DFT results

r²SCAN gives an O atom (bonded to 4 Zn; 2.92 Å from the defect) at an O vacancy holding one H (charge -1; as H on metal; the missing O was bonded to 4 Zn; nearest metals Zn at 1.4 Å, Zn at 1.6 Å, Zn at 1.8 Å, Zn at 2.2 Å and Zn at 3.6 Å) in amorphous ternary oxide containing gallium and zinc in a mole ratio of 1 to 5 (remark: not checked against measurements; a learned potential made the glass; metals trap two of the electrons, and in HSE06 such forms are almost never as stable as charge +1; without the cell's charged background, about 0.2 eV higher per unit of positive charge; with the core hole its sign may differ) an initial-state O 1s core-level binding energy shift relative to the O average in the defect-free film of 0.24 eV and a change in the atom's initial-state O 1s binding energy on introducing the defect of 0.07 eV.